Computed values

zincite (ZnO), Zn-site Pd, charge -1, spin 1/2, about Cs symmetry, nucleus: Pd with 3 O at 2.10 to 2.31 Å, part of the defect and with the most spin by HSE06 (remark: transition-metal guests' couplings missed their lab check; the orbital term is left out, and may be large) → ¹⁰⁵Pd isotropic hyperfine parameter a -29.4 MHz, Pd-105 anisotropic hf coupling b (A_parallel = a_iso + 2b) 37.9 MHz
wurtzite GaN, complex formed by H at an interstitial site and N-site As, charge 0, spin 1/2, about Cs symmetry, nucleus: N with 1 H at 1.06 Å and 3 Ga at 1.90 Å, 2.87 Å from the atom with the most spin by PBEsol on HSE06 geometries (remark: this charge is never the stable one) → a_iso(¹⁴N) 50.6 MHz, dipolar hyperfine coupling T of ¹⁴N (A∥ = A_iso + 2T) 7.16 MHz, ¹⁴N nuclear quadrupole coupling constant 0.87 MHz, spin-up minus spin-down electron count in the atom's Voronoi cell 0.124 electrons